Relaxed structures from a DFT study of these cases:
- a regular Si-Si bond with added OH near the interface of Si4O5N2 on Si(001)
- a regular Si-Si bond near the interface of Si4O5N2 on Si(001)

They can include metastable forms and reference structures, such as a clean host or a free molecule. Learned potentials proposed many of the starting structures, and made any amorphous part.

A periodic cell (H7N22O55Si154, charge +1), relaxed in r2SCAN:
238
Lattice="11.5491 0 0 0 11.5491 0 -0.5436 -0.5228 28.8671" pbc="T T T"
O 10.912 7.292 0.164
O 0.399 11.349 0.3
O 3.308 11.325 0.324
Si 10.304 11.413 0.499
Si 9.297 3.842 0.577
O 5.16 6.021 0.593
Si 4.949 11.248 0.628
Si 2.203 3.555 0.657
Si 4.576 7.529 0.655
Si 5.207 3.282 0.828
Si 9.467 7.442 1.004
Si 2.275 7.584 1.008
Si 1.849 11.349 1.118
Si 9.561 1.784 1.81
O 5.55 8.066 1.847
Si 5.476 5.233 2.038
Si 1.791 5.523 2.013
Si 9.552 9.575 1.956
Si 5.489 1.454 2.136
Si 1.84 1.823 2.232
Si 9.373 5.513 2.232
Si 5.533 9.659 2.288
Si 1.82 9.418 2.372
Si 7.586 1.716 3.263
Si 11.354 1.856 3.407
Si 7.388 5.604 3.419
Si 11.404 5.554 3.418
Si 7.617 9.65 3.385
Si 3.645 5.556 3.496
Si 11.34 9.45 3.505
Si 3.699 1.72 3.63
Si 3.686 9.563 3.737
Si 7.496 3.647 4.73
Si 7.497 7.608 4.699
Si 7.583 -0.071 4.816
Si 11.358 7.492 4.798
Si 11.364 11.443 4.775
Si 3.697 3.685 4.909
Si 11.379 3.702 4.852
Si 3.694 7.507 4.862
Si 3.641 11.443 5.051
Si 9.412 7.525 6.12
Si 9.48 -0.111 6.186
Si 1.744 3.682 6.229
Si 5.642 3.673 6.207
Si 9.416 3.702 6.154
Si 1.733 7.528 6.175
Si 5.635 7.549 6.17
Si 1.665 11.431 6.248
Si 5.659 11.419 6.219
Si 5.647 5.627 7.544
Si 9.42 5.631 7.532
Si 1.706 9.467 7.524
Si 5.614 9.466 7.54
Si 9.454 9.465 7.492
Si 1.721 1.78 7.603
Si 5.625 1.768 7.581
Si 9.457 1.795 7.556
Si 1.743 5.627 7.571
Si 3.678 1.753 8.907
Si 7.539 1.767 8.924
Si 11.362 1.781 8.948
Si 3.697 5.635 8.907
Si 7.533 5.638 8.938
Si 11.353 5.635 8.92
Si 3.644 9.486 8.857
Si 7.546 9.461 8.88
Si 11.358 9.475 8.897
Si 3.686 3.678 10.247
Si -0.181 -0.165 10.292
Si 3.657 -0.173 10.258
Si 7.528 -0.18 10.252
Si -0.178 3.699 10.285
Si 7.527 3.694 10.26
Si -0.174 7.583 10.279
Si 3.656 7.594 10.253
Si 7.541 7.578 10.29
Si 5.59 -0.182 11.594
Si 9.428 -0.176 11.632
Si 1.772 3.663 11.62
Si 5.603 3.696 11.609
Si 9.436 3.655 11.611
Si 5.58 7.676 11.606
Si 1.76 -0.177 11.66
Si 1.747 7.558 11.665
Si 9.473 7.594 11.653
Si 5.548 5.707 12.837
Si 5.621 1.727 12.931
Si 9.513 5.598 12.886
Si 9.393 1.734 12.988
Si 1.736 1.753 13.024
Si 1.761 5.575 12.973
Si 1.797 9.474 13.074
Si 9.435 9.511 13.068
Si 5.621 9.556 13.098
Si 7.52 5.789 14.043
Si -0.247 1.639 14.343
Si 3.735 1.739 14.311
Si -0.168 5.43 14.317
Si 3.7 5.723 14.314
Si 7.472 1.718 14.381
Si -0.165 9.45 14.386
Si 3.715 9.527 14.509
Si 7.549 9.638 14.521
Si 7.27 3.869 15.265
Si -0.168 7.41 15.521
Si 3.885 3.722 15.552
Si 7.512 7.556 15.595
Si -0.184 -0.215 15.827
Si 3.711 -0.037 15.842
Si 11.132 3.484 15.764
Si 3.762 7.567 15.853
Si 7.612 -0.009 16.079
H 2.421 3.64 16.219
Si 8.984 3.843 16.754
Si 9.461 7.085 16.78
Si 5.64 4.487 16.869
Si 1.682 7.28 16.913
Si 5.766 6.841 16.973
Si 1.716 0.36 17.067
Si 1.4 2.745 17.118
Si 5.562 -0.02 17.335
N 9.273 5.409 17.398
Si 9.683 -0.035 17.509
O 1.881 5.771 17.522
O 8.273 2.736 17.795
H 1.174 5.42 18.079
O 1.306 8.304 18.132
O 5.33 10.125 18.215
O 6.05 3.966 18.391
N 9.755 7.613 18.423
N 5.627 1.358 18.465
O 6.28 6.999 18.523
O 9.49 10.222 18.472
O 10.263 1.113 18.58
O 1.842 3.383 18.551
Si 6.886 2.591 18.651
Si 9.67 5.983 18.943
Si 1.822 -0.011 19.445
O 11.116 5.409 19.427
Si 9.39 8.924 19.438
N 3.543 -0.094 19.637
O 3.387 8.687 19.597
Si 4.411 9.948 19.572
Si 1.763 8.484 19.673
Si 4.527 1.32 19.84
Si 7.13 7.066 19.91
N 7.801 8.666 20.032
Si 10.813 1.296 20.124
N 0.995 1.439 20.132
O 7.401 2.317 20.145
Si 1.883 2.966 20.137
N 8.468 5.905 20.128
N 1.164 10.066 20.133
O 1.3 7.129 20.534
N 3.463 2.507 20.635
O 7.555 -0.296 20.821
Si 0.425 5.721 20.785
O 10.386 9.005 20.77
O 5.412 9.71 20.816
O 10.109 2.509 20.931
O 1.335 4.327 20.929
H 6.128 6.835 20.949
O 10.491 -0.029 20.977
Si 7.016 9.748 21.087
Si -0.148 10.21 21.241
Si 7.046 1.182 21.274
N 5.367 1.155 21.377
Si 9.006 5.652 21.742
N 10.751 5.879 22.013
H 2.93 0.481 22.134
Si 3.886 1.59 22.132
Si 9.229 2.686 22.311
O 8.608 4.171 22.254
O 7.978 1.66 22.501
O 8.1 6.725 22.542
O 7.313 9.284 22.62
O 0.493 10.391 22.722
Si 7.227 7.827 23.332
O 5.641 7.435 23.371
O 10.175 2.458 23.586
O 3.946 2.047 23.688
Si 10.966 6.172 23.715
H 1.211 4.682 23.765
O 10.816 7.757 24.061
Si 0.997 10.904 24.208
H 7.069 4.387 24.325
N 0.862 5.463 24.306
O 3.226 8.099 24.341
O 2.51 -0.065 24.395
O 9.642 5.549 24.439
O 0.059 0.579 24.672
Si 4.705 7.514 24.693
N 7.84 7.75 24.927
Si 3.578 1.033 24.955
Si 10.477 1.681 24.972
N 7.109 4.953 25.161
N 0.877 9.49 25.152
Si 8.384 6.084 25.32
Si 10.904 8.758 25.346
O 4.914 0.261 25.437
O 4.598 6.025 25.368
O 9.79 9.923 25.423
O 9.194 0.928 25.607
Si 2.2 8.507 25.554
N 5.38 8.616 25.828
O 10.975 2.807 26
Si 1.351 5.55 25.968
Si 7.06 8.829 26.045
N 7.273 10.549 26.029
O 3.025 1.943 26.168
Si 5.731 5.142 26.162
O 1.809 7.078 26.214
Si 8.898 11.016 26.244
O 2.478 4.467 26.39
Si 5.937 -0.085 26.667
O 10.87 7.911 26.716
O 2.964 9.38 26.666
N 5.099 3.67 26.792
N 8.871 6.144 26.943
Si 3.405 3.291 27.025
N 0.012 5.261 27.017
Si 4.459 9.099 27.182
O 6.495 1.296 27.307
Si -0.39 3.627 27.371
O 6.293 6.032 27.411
Si 10.458 6.509 27.428
O 7.46 8.375 27.559
O 9.231 11.008 27.834
Si 6.087 2.754 27.926
Si 7.626 6.786 27.949
N 5.107 10.534 27.892
O 0.737 2.828 28.197
O 4.382 7.884 28.226
O 9.913 3.619 28.366
O 7.447 3.446 28.462
H 1.21 7.311 28.521
N 3.199 2.995 28.74

A periodic cell (H7N22O55Si154, charge +1), relaxed in r2SCAN:
238
Lattice="11.5491 0 0 0 11.5491 0 -0.5436 -0.5228 28.8671" pbc="T T T"
O 10.918 7.294 0.165
O 0.401 11.347 0.296
O 3.31 11.322 0.319
Si 10.307 11.415 0.493
Si 9.302 3.842 0.578
O 5.161 6.021 0.592
Si 4.951 11.246 0.626
Si 2.205 3.553 0.651
Si 4.578 7.529 0.653
Si 5.21 3.282 0.828
Si 9.472 7.443 1.004
Si 2.276 7.585 1.007
Si 1.851 11.348 1.115
Si 9.562 1.784 1.808
O 5.552 8.067 1.846
Si 5.477 5.235 2.038
Si 1.79 5.523 2.011
Si 9.551 9.578 1.954
Si 5.489 1.452 2.134
Si 1.839 1.823 2.228
Si 9.374 5.515 2.233
Si 5.533 9.66 2.288
Si 1.819 9.419 2.372
Si 7.585 1.718 3.26
Si 11.354 1.857 3.406
Si 7.388 5.608 3.42
Si 11.403 5.557 3.421
Si 7.617 9.652 3.386
Si 3.645 5.559 3.496
Si 11.338 9.454 3.506
Si 3.698 1.722 3.626
Si 3.685 9.565 3.737
Si 7.494 3.649 4.729
Si 7.495 7.612 4.702
Si 7.58 -0.067 4.815
Si 11.352 7.497 4.804
Si 11.36 11.446 4.777
Si 3.693 3.687 4.906
Si 11.376 3.703 4.852
Si 3.693 7.51 4.866
Si 3.638 11.447 5.048
Si 9.405 7.531 6.129
Si 1.663 -0.113 6.248
Si 9.474 -0.106 6.189
Si 1.741 3.684 6.229
Si 5.637 3.676 6.204
Si 9.411 3.702 6.155
Si 1.73 7.534 6.179
Si 5.634 7.556 6.176
Si 5.655 11.427 6.218
Si 5.642 5.628 7.543
Si 9.413 5.63 7.534
Si 1.703 9.474 7.527
Si 5.611 9.479 7.543
Si 9.44 9.476 7.502
Si 1.717 1.784 7.605
Si 5.617 1.775 7.582
Si 9.448 1.797 7.563
Si 1.738 5.629 7.57
Si 3.673 1.76 8.911
Si 7.525 1.773 8.931
Si 3.691 5.636 8.907
Si 7.525 5.632 8.941
Si 11.348 5.635 8.918
Si 3.642 9.497 8.861
Si 7.532 9.483 8.898
Si 11.351 9.486 8.895
Si 11.357 1.786 8.95
Si 3.654 7.599 10.246
Si -0.185 -0.157 10.297
Si 3.654 -0.162 10.267
Si 7.507 -0.154 10.286
Si -0.183 3.702 10.289
Si 3.678 3.683 10.254
Si 7.514 3.692 10.276
Si -0.183 7.589 10.266
Si 7.523 7.579 10.277
Si 5.56 -0.155 11.641
Si 9.428 -0.145 11.643
Si 1.764 3.664 11.629
Si 5.587 3.693 11.629
Si 9.432 3.655 11.617
Si 1.74 7.566 11.646
Si 9.456 7.605 11.626
Si 5.572 7.662 11.607
Si 1.758 -0.163 11.665
Si 9.482 5.618 12.858
Si 5.525 5.702 12.857
Si 1.74 1.757 13.044
Si 5.565 1.756 13.001
Si 9.417 1.754 13.03
Si 1.747 5.594 12.957
Si 9.407 9.518 13.037
Si 1.794 9.476 13.06
Si 5.611 9.537 13.095
Si 7.508 5.783 14.046
Si -0.2 5.441 14.272
Si 3.669 5.685 14.322
Si -0.192 9.474 14.333
Si -0.208 1.67 14.397
Si 7.472 1.728 14.382
Si 3.676 1.792 14.413
Si 3.709 9.492 14.505
Si 7.541 9.642 14.514
Si 7.323 3.865 15.286
Si -0.214 7.441 15.458
Si 7.5 7.562 15.587
Si 3.672 3.782 15.722
Si -0.198 -0.242 15.813
Si 3.732 -0.091 15.834
Si 11.233 3.544 15.796
Si 3.761 7.516 15.862
Si 7.617 -0.002 16.066
Si 9.051 3.858 16.755
Si 5.641 4.45 16.827
Si 9.451 7.107 16.775
Si 1.629 7.296 16.837
Si 1.734 0.148 17.045
H 1.689 1.657 16.986
Si 1.712 3.934 17.021
Si 5.781 6.802 16.975
Si 5.583 -0.029 17.326
N 9.312 5.434 17.401
Si 9.677 -0.034 17.491
O 1.477 5.661 17.492
O 8.309 2.766 17.797
H 0.772 5.651 18.21
O 1.312 8.15 18.18
O 5.37 10.115 18.215
O 6.053 3.958 18.371
N 9.769 7.642 18.414
O 10.262 1.118 18.545
N 5.655 1.35 18.453
O 2.021 3.476 18.547
O 6.299 6.975 18.523
O 9.471 10.239 18.474
Si 6.91 2.598 18.632
Si 9.694 6.017 18.939
Si 1.85 -0.041 19.41
O -0.365 5.483 19.405
Si 9.39 8.942 19.437
N 3.57 -0.099 19.625
O 3.414 8.679 19.562
Si 4.44 9.946 19.561
Si 1.801 8.456 19.699
Si 4.557 1.316 19.829
Si 7.148 7.053 19.908
N 1.037 1.454 20.029
N 7.809 8.655 20.034
Si 10.854 1.312 20.066
O 7.423 2.312 20.128
Si 1.936 2.973 20.091
N 8.505 5.907 20.127
N 1.197 10.035 20.134
N 3.495 2.5 20.633
O 1.363 7.11 20.589
O 7.575 -0.311 20.811
Si 0.464 5.714 20.818
O 10.391 9.021 20.766
O 5.421 9.698 20.819
O 10.553 -0.01 20.935
O 10.156 2.517 20.901
O 1.341 4.305 20.921
H 6.152 6.804 20.948
Si 7.025 9.74 21.088
Si -0.123 10.214 21.23
Si 7.074 1.174 21.256
N 5.396 1.145 21.369
Si 9.025 5.644 21.744
N 10.77 5.87 22.015
H 2.958 0.466 22.123
Si 3.912 1.578 22.122
O 8.637 4.157 22.238
Si 9.271 2.675 22.282
O 8.024 1.644 22.473
O 8.113 6.713 22.54
O 7.325 9.275 22.619
O 0.501 10.4 22.717
Si 7.239 7.817 23.331
O 5.654 7.426 23.367
O 10.21 2.45 23.564
O 3.965 2.038 23.679
Si 10.978 6.164 23.722
H 1.17 4.625 23.8
O 10.831 7.748 24.062
Si 1.009 10.905 24.205
H 7.083 4.371 24.332
N 0.873 5.451 24.306
O 3.239 8.094 24.335
O 2.523 -0.068 24.387
O 9.649 5.541 24.433
O 0.076 0.578 24.681
Si 4.717 7.508 24.69
Si 3.591 1.03 24.948
N 7.852 7.744 24.925
Si 10.488 1.681 24.961
N 0.888 9.487 25.144
N 7.118 4.947 25.162
Si 8.394 6.077 25.32
Si 10.915 8.756 25.345
O 4.924 0.258 25.436
O 4.608 6.02 25.366
O 9.8 9.92 25.417
Si 2.211 8.505 25.546
O 9.201 0.925 25.586
N 5.391 8.611 25.825
O 10.97 2.812 25.993
Si 1.36 5.547 25.97
Si 7.071 8.825 26.042
N 7.282 10.546 26.025
O 3.035 1.943 26.157
Si 5.74 5.138 26.162
O 1.814 7.077 26.204
Si 8.907 11.017 26.235
O 2.487 4.465 26.39
Si 5.946 -0.088 26.667
O 10.879 7.911 26.715
O 2.974 9.377 26.658
N 5.107 3.666 26.792
N 8.882 6.141 26.943
Si 3.413 3.287 27.023
N 0.02 5.26 27.018
Si 4.468 9.095 27.178
O 6.502 1.293 27.308
Si -0.386 3.625 27.368
O 6.302 6.03 27.409
Si 10.467 6.51 27.43
O 7.471 8.372 27.555
O 9.241 11.018 27.825
Si 6.094 2.751 27.928
Si 7.635 6.784 27.948
N 5.114 10.53 27.89
O 0.744 2.824 28.186
O 4.386 7.88 28.222
O 9.922 3.619 28.369
O 7.455 3.445 28.459
H 1.213 7.314 28.52
N 3.204 2.991 28.737

A periodic cell (H7N22O55Si154, charge +1), relaxed in r2SCAN:
238
Lattice="11.5491 0 0 0 11.5491 0 -0.5436 -0.5228 28.8671" pbc="T T T"
O 10.91 7.298 0.174
O 0.399 11.344 0.289
O 3.309 11.32 0.311
Si 10.305 11.41 0.489
Si 2.207 3.544 0.636
Si 9.297 3.841 0.593
O 5.154 6.018 0.587
Si 4.949 11.243 0.621
Si 4.572 7.527 0.652
Si 5.22 3.279 0.824
Si 9.463 7.443 1.011
Si 2.271 7.59 1.004
Si 1.85 11.346 1.107
Si 9.559 1.779 1.806
O 5.548 8.066 1.842
Si 5.472 5.235 2.035
Si 1.785 5.522 1.994
Si 9.547 9.581 1.955
Si 5.491 1.45 2.128
Si 1.837 1.822 2.217
Si 9.36 5.517 2.241
Si 5.53 9.659 2.284
Si 1.818 9.423 2.372
Si 7.584 1.72 3.257
Si 11.354 1.859 3.399
Si 7.376 5.616 3.422
Si 11.402 5.561 3.41
Si 7.613 9.659 3.385
Si 3.636 5.563 3.484
Si 11.336 9.46 3.505
Si 3.696 1.726 3.614
Si 3.685 9.572 3.736
Si 7.492 3.654 4.721
Si 7.492 7.62 4.7
Si 7.579 -0.059 4.814
Si 11.378 3.708 4.839
Si 11.353 7.5 4.797
Si 11.36 11.454 4.775
Si 3.689 3.692 4.891
Si 3.692 7.514 4.857
Si 3.64 -0.092 5.044
Si 9.415 3.712 6.139
Si 9.405 7.538 6.121
Si 1.665 -0.101 6.245
Si 5.656 -0.106 6.217
Si 9.474 -0.093 6.186
Si 1.742 3.692 6.217
Si 5.632 3.685 6.189
Si 1.732 7.541 6.171
Si 5.632 7.564 6.17
Si 5.641 5.632 7.53
Si 9.418 5.635 7.522
Si 1.706 9.484 7.518
Si 5.612 9.49 7.533
Si 9.443 9.485 7.491
Si 1.72 1.8 7.598
Si 5.618 1.797 7.577
Si 9.452 1.818 7.554
Si 1.742 5.635 7.56
Si 3.675 1.782 8.906
Si 7.531 1.814 8.92
Si 11.361 1.807 8.943
Si 3.695 5.646 8.897
Si 7.527 5.63 8.921
Si 11.353 5.644 8.907
Si 3.647 9.509 8.851
Si 7.534 9.495 8.885
Si 11.354 9.497 8.884
Si 7.514 -0.12 10.246
Si 3.657 7.609 10.233
Si 7.524 7.573 10.244
Si -0.181 -0.141 10.279
Si 3.66 -0.146 10.25
Si -0.175 3.72 10.29
Si 3.687 3.703 10.256
Si 7.525 3.719 10.298
Si -0.177 7.599 10.251
Si 1.764 -0.147 11.645
Si 5.581 -0.121 11.604
Si 9.423 -0.112 11.608
Si 1.772 3.699 11.63
Si 5.587 3.722 11.647
Si 9.455 3.692 11.641
Si 1.745 7.579 11.635
Si 9.449 7.595 11.589
Si 5.584 7.656 11.58
Si 5.515 5.731 12.886
Si 9.526 5.658 12.899
Si 9.365 9.524 12.948
Si 1.752 1.777 13.017
Si 5.574 1.764 13.002
Si 9.431 1.767 13.024
Si 1.763 5.624 12.971
Si 1.789 9.495 13.039
Si 5.656 9.556 13.017
Si 7.522 5.795 14.041
Si -0.266 9.476 14.233
Si -0.146 5.514 14.339
Si -0.179 1.726 14.377
Si 7.485 1.742 14.378
Si 3.67 1.835 14.404
Si 3.657 5.736 14.37
Si 3.781 9.502 14.418
Si 7.551 9.629 14.483
Si 7.338 3.879 15.287
Si -0.14 7.543 15.516
Si 7.526 7.56 15.588
Si -0.23 -0.23 15.706
Si 3.663 3.798 15.725
Si 3.784 -0.078 15.772
Si -0.277 3.57 15.805
Si 3.766 7.606 15.876
Si 7.642 -0.016 16.041
Si 9.079 3.859 16.741
Si 1.782 10.675 16.657
Si 5.642 4.457 16.813
Si 9.49 7.117 16.773
Si 1.688 8.246 16.823
Si 1.728 3.986 17.047
Si 5.785 6.821 16.965
Si 5.607 -0.061 17.308
N 9.334 5.436 17.389
Si 9.713 -0.056 17.477
O 1.686 5.58 17.46
O 8.33 2.759 17.788
H 0.977 5.812 18.079
H 1.474 -0.29 18.151
O 5.369 10.084 18.198
N 5.67 1.317 18.436
O 6.055 3.935 18.355
N 9.768 7.628 18.421
O 1.231 8.006 18.389
O 10.312 1.091 18.535
O 1.967 3.168 18.45
O 6.305 6.969 18.519
O 9.527 10.22 18.474
Si 6.925 2.585 18.61
Si 9.71 6.002 18.938
O 11.169 5.469 19.441
Si 9.4 8.92 19.435
Si 4.459 9.891 19.548
N 3.578 -0.145 19.596
O 3.421 8.639 19.594
Si 1.89 -0.124 19.74
Si 4.573 1.288 19.801
Si 1.826 8.354 19.842
Si 7.16 7.036 19.899
Si 1.938 2.899 20.045
N 7.815 8.645 20.022
Si 10.845 1.244 20.075
N 1.044 1.35 20.117
O 7.429 2.287 20.111
N 8.509 5.89 20.124
N 1.253 9.95 20.35
N 3.496 2.447 20.605
O 1.412 7.026 20.743
O 7.586 -0.334 20.804
Si 0.464 5.647 20.829
O 10.388 8.96 20.785
O 5.433 9.681 20.814
O 10.52 -0.088 20.912
O 10.165 2.455 20.909
O 1.343 4.227 20.856
H 6.165 6.803 20.945
Si 7.038 9.717 21.085
Si 7.084 1.151 21.239
N 5.402 1.112 21.346
Si -0.173 10.154 21.317
Si 9.03 5.611 21.739
N 10.775 5.81 22.035
H 2.977 0.424 22.105
Si 3.926 1.549 22.102
O 8.642 4.12 22.23
Si 9.276 2.64 22.287
O 8.021 1.617 22.466
O 8.119 6.678 22.547
O 7.337 9.247 22.614
O 0.376 10.435 22.811
Si 7.245 7.788 23.329
O 5.655 7.411 23.366
O 10.218 2.403 23.565
O 3.963 2.009 23.655
Si 10.981 6.135 23.732
H 1.184 4.607 23.825
O 10.842 7.726 24.063
H 7.085 4.36 24.334
N 0.877 5.432 24.325
O 3.235 8.082 24.336
Si 0.979 10.914 24.273
O 2.505 -0.072 24.379
O 9.653 5.521 24.451
Si 4.715 7.495 24.687
O 0.091 0.598 24.801
Si 3.586 1.017 24.94
N 7.855 7.726 24.925
Si 10.466 1.682 24.995
N 7.118 4.934 25.164
N 0.883 9.475 25.171
Si 8.396 6.06 25.33
Si 10.909 8.738 25.346
O 4.917 0.241 25.426
O 4.607 6.007 25.361
O 9.798 9.909 25.407
O 9.173 0.911 25.582
Si 2.213 8.495 25.553
N 5.39 8.596 25.821
O 10.89 2.843 26.014
Si 1.363 5.541 25.986
Si 7.069 8.809 26.037
N 7.276 10.53 26.017
O 3.037 1.943 26.139
Si 5.74 5.127 26.161
O 1.818 7.071 26.215
Si 8.9 11 26.231
O 2.493 4.461 26.4
Si 5.942 -0.101 26.659
O 10.865 7.902 26.718
O 2.981 9.377 26.654
N 5.111 3.654 26.787
Si 3.418 3.278 27.021
N 0.026 5.262 27.037
N 8.879 6.125 26.953
Si 4.472 9.085 27.176
O 6.497 1.281 27.295
Si -0.393 3.633 27.39
O 6.299 6.02 27.408
Si 10.462 6.504 27.442
O 7.47 8.361 27.551
O 9.237 11.002 27.819
Si 6.103 2.741 27.921
N 5.116 10.521 27.886
Si 7.63 6.774 27.953
O 0.756 2.811 28.16
O 4.385 7.87 28.217
O 7.478 3.425 28.431
O 9.954 3.646 28.436
H 1.208 7.332 28.52
N 3.211 2.977 28.731

A periodic cell (H7N22O55Si154, charge -1), relaxed in r2SCAN:
238
Lattice="11.5491 0 0 0 11.5491 0 -0.5436 -0.5228 28.8671" pbc="T T T"
O 10.907 7.285 0.16
O 0.394 11.345 0.308
O 3.306 11.32 0.337
Si 10.299 11.413 0.51
Si 2.197 3.556 0.643
Si 9.296 3.842 0.569
O 5.151 6.021 0.593
Si 4.949 11.248 0.636
Si 4.573 7.531 0.658
Si 5.192 3.282 0.814
Si 9.464 7.441 1
Si 2.273 7.583 1.017
Si 1.846 11.347 1.127
Si 9.564 1.787 1.815
O 5.556 8.065 1.844
Si 5.471 5.227 2.035
Si 1.794 5.518 2.017
Si 9.554 9.57 1.964
Si 5.489 1.459 2.132
Si 1.841 1.827 2.231
Si 9.374 5.511 2.229
Si 5.537 9.656 2.293
Si 1.82 9.417 2.382
Si 7.587 1.715 3.266
Si 11.357 1.853 3.415
Si 11.405 5.549 3.422
Si 7.389 5.595 3.418
Si 7.62 9.643 3.394
Si 3.649 5.55 3.502
Si 11.341 9.446 3.516
Si 3.702 1.717 3.63
Si 3.692 9.557 3.743
Si 7.502 3.643 4.738
Si 7.503 7.598 4.706
Si 7.589 -0.075 4.822
Si 11.362 7.486 4.808
Si 11.367 11.438 4.787
Si 3.706 3.678 4.915
Si 11.384 3.698 4.86
Si 3.702 7.501 4.87
Si 3.65 11.44 5.054
Si 9.417 7.517 6.132
Si 1.754 3.674 6.235
Si 5.651 3.665 6.219
Si 9.423 3.695 6.165
Si 1.742 7.52 6.183
Si 5.644 7.541 6.18
Si 5.667 11.415 6.228
Si 9.482 11.431 6.2
Si 1.675 11.423 6.255
Si 9.43 5.623 7.546
Si 1.72 9.458 7.533
Si 9.456 9.455 7.511
Si 1.734 1.772 7.61
Si 5.638 1.76 7.597
Si 9.465 1.788 7.571
Si 1.757 5.618 7.578
Si 5.658 5.62 7.557
Si 5.627 9.46 7.551
Si 3.689 1.745 8.919
Si 7.551 1.76 8.946
Si 3.707 5.624 8.92
Si 11.371 5.621 8.928
Si 7.549 9.45 8.909
Si 3.66 9.477 8.87
Si 11.372 9.464 8.904
Si 11.377 1.771 8.958
Si 7.545 5.629 8.955
Si -0.156 -0.176 10.301
Si 3.676 -0.182 10.272
Si 7.547 -0.186 10.281
Si -0.157 3.687 10.296
Si 3.697 3.668 10.262
Si 7.535 3.689 10.282
Si -0.15 7.57 10.283
Si 3.674 7.584 10.265
Si 7.544 7.56 10.322
Si 5.603 -0.176 11.619
Si 1.786 3.65 11.643
Si 9.456 3.643 11.618
Si 5.608 3.687 11.633
Si 5.577 7.634 11.65
Si 1.783 -0.182 11.676
Si 9.463 -0.193 11.651
Si 1.769 7.553 11.677
Si 9.501 7.576 11.655
Si 9.526 5.588 12.891
Si 5.499 5.666 12.909
Si 5.612 1.732 12.969
Si 9.427 1.724 12.998
Si 1.778 5.575 12.983
Si 1.775 1.738 13.051
Si 1.834 9.469 13.092
Si 5.645 9.544 13.098
Si 9.497 9.479 13.08
Si 7.521 5.747 14.032
Si -0.149 5.416 14.316
Si -0.214 1.657 14.354
Si 7.5 1.695 14.369
Si 3.749 1.789 14.384
Si 3.647 5.639 14.418
Si -0.11 9.441 14.435
Si 3.756 9.544 14.522
Si 7.593 9.596 14.49
Si 7.348 3.835 15.275
Si -0.102 7.374 15.561
Si 7.526 7.519 15.572
Si -0.117 -0.184 15.845
Si -0.244 3.497 15.793
Si 3.636 3.681 15.804
Si 3.795 7.574 15.839
Si 3.763 -0.03 15.872
Si 7.66 -0.068 16.024
Si 9.117 3.849 16.707
Si 5.651 4.385 16.824
Si 9.482 7.089 16.759
Si 5.78 6.768 16.947
Si 1.762 7.289 16.973
Si 1.772 0.467 17.065
Si 1.737 2.908 17.053
Si 5.667 -0.08 17.333
N 9.297 5.423 17.381
Si 9.708 -0.024 17.483
O 8.41 2.733 17.724
O 2.196 5.881 17.664
O 1.311 8.348 18.136
H 1.653 5.25 18.162
O 5.331 10.087 18.221
O 6.128 3.874 18.336
N 5.909 1.218 18.428
H 3.782 2.246 18.413
N 9.712 7.642 18.402
O 9.47 10.239 18.446
O 6.288 6.978 18.495
O 10.255 1.106 18.577
Si 7.024 2.519 18.572
O 1.706 3.537 18.597
Si 9.649 6.013 18.927
Si 1.838 0.063 19.42
O 11.088 5.483 19.44
Si 9.363 8.953 19.417
N 3.552 -0.017 19.607
Si 4.424 1.553 19.593
O 3.381 8.761 19.636
Si 4.404 10.039 19.585
Si 1.763 8.555 19.678
Si 7.11 7.098 19.887
N 7.777 8.698 20.027
Si 10.81 1.329 20.108
N 0.975 1.487 20.112
O 7.565 2.345 20.079
N 8.447 5.944 20.12
N 1.152 10.135 20.114
Si 1.825 3.046 20.172
O 1.275 7.211 20.554
O 10.368 9.046 20.744
O 7.559 -0.265 20.845
N 3.348 2.609 20.752
Si 0.397 5.801 20.782
O 5.396 9.775 20.843
O 10.128 2.546 20.938
H 6.108 6.877 20.93
O 10.479 0.018 20.992
O 1.274 4.415 20.979
Si 6.998 9.794 21.082
Si 7.032 1.249 21.171
N 5.367 1.355 21.176
Si -0.161 10.253 21.209
Si 8.988 5.684 21.723
Si 3.914 1.613 22.04
N 10.719 5.95 22.015
H 3.094 0.396 22.112
Si 9.195 2.703 22.278
O 8.611 4.207 22.254
O 7.927 1.707 22.459
O 8.074 6.727 22.561
O 7.301 9.302 22.618
O 0.467 10.381 22.713
Si 7.211 7.849 23.319
O 5.624 7.453 23.376
O 3.998 2.012 23.644
O 10.114 2.464 23.585
H 1.31 4.842 23.677
Si 10.944 6.199 23.705
O 10.781 7.779 24.08
Si 0.979 10.913 24.179
H 7.059 4.41 24.316
N 0.843 5.49 24.298
O 2.486 -0.054 24.382
O 3.212 8.112 24.351
O 9.644 5.563 24.461
O 0.027 0.578 24.654
Si 4.693 7.53 24.693
Si 3.585 1.038 24.895
Si 10.452 1.689 24.95
N 7.82 7.766 24.925
N 7.101 4.968 25.159
N 0.865 9.507 25.154
Si 8.373 6.105 25.309
O 4.889 0.239 25.441
O 4.588 6.041 25.375
Si 10.894 8.776 25.355
O 9.776 9.934 25.449
O 9.183 0.942 25.632
Si 2.182 8.521 25.559
N 5.366 8.628 25.836
O 10.972 2.805 25.986
Si 1.34 5.562 25.951
Si 7.048 8.84 26.044
N 7.261 10.559 26.04
O 3.036 1.958 26.119
Si 5.726 5.156 26.157
O 1.803 7.088 26.225
Si 8.884 11.03 26.257
O 2.467 4.479 26.384
Si 5.916 -0.081 26.662
O 10.869 7.929 26.73
O 2.947 9.386 26.679
N 5.093 3.684 26.788
N 8.859 6.164 26.939
Si 3.398 3.292 26.994
N -0.001 5.268 27.001
Si 4.444 9.107 27.186
O 6.474 1.303 27.301
Si -0.402 3.632 27.349
O 6.285 6.037 27.416
Si 10.449 6.518 27.419
O 7.444 8.386 27.563
Si 6.074 2.762 27.918
Si 7.618 6.798 27.946
N 5.098 10.538 27.9
O 9.214 11.016 27.852
O 0.718 2.838 28.193
O 4.371 7.89 28.231
O 9.897 3.623 28.344
O 7.436 3.442 28.468
H 1.209 7.307 28.53
N 3.188 2.988 28.717
